Calculated properties

| compound | system | functional | remark | transition level ε(0/-1) measured from the VBM [eV] | transition level ε(-1/-2) measured from the VBM [eV] | transition level ε(-2/-3) measured from the VBM [eV] | transition level ε(0/-2) measured from the VBM [eV] |
|---|---|---|---|---|---|---|---|
| non-crystalline TaO (atomic ratio Ta:O = 28.6:71.4) | Eu_Ta, mean over sites | DFT (r2SCAN) | the same calculation in HSE06 failed its lab check; a learned potential made the glass | 1.23 | 0.65 | 2.85 | 0.94 |